{"compound": "YSc4Al2InN8", "space_group": "Pm", "method": "DFT-HSE06", "remark": "doubtful: it includes the strain energy of another functional's geometry", "energy of mixing from YSc4In3N8 and YSc4Al3N8 in the Pm structure [meV/atom]": 9.948}